Computed values

rhombohedral Rb₂Ni₉In₁₁ (R3̄m) / r2SCAN+rVV10 / magnetization M 0.00 μB per atom
monoclinic Hf₄TiC₄N (C2/m) / r2SCAN meta-GGA / magnetization M 0.00 μB per atom
tetragonal Sr₂LaAl₃Sn₂O₁₂ (I4₁/acd) / r2SCAN+rVV10 / magnetization M 0.00 μB per atom
hexagonal Ba₄Pt₂HfTiO₁₂ (P6₃mc) / r2SCAN+rVV10 / magnetization M 0.00 μB per atom
monoclinic GaAl₃O₆ (Pc) / HSE06 hybrid DFT / magnetization M 0.00 μB per atom
monoclinic Hf(CN₂)₂ (hafnium carbodiimide) (C2/c) / r2SCAN meta-GGA / magnetization M 0.00 μB per atom
orthorhombic Cs₂MnSe₂ (Ibam) / r2SCAN+rVV10 / magnetization M 0.00 μB per atom
orthorhombic La₂Lu₃YMoSb₂ (Amm2) / r2SCAN meta-GGA (remark: the magnetic order is undecided) / magnetization M 0.00 μB per atom
triclinic Lu₆Y₅AgO₁₈ (P1̄) / r2SCAN meta-GGA / magnetization M 0.00 μB per atom
monoclinic GaMoO₄ (C2/m) / r2SCAN meta-GGA / magnetization M 0.00 μB per atom
FeGaBSe4 (I-4) / r2SCAN meta-GGA / magnetization M 0.00 μB per atom
delta-strontium metasilicate / r2SCAN meta-GGA / magnetization M 0.00 μB per atom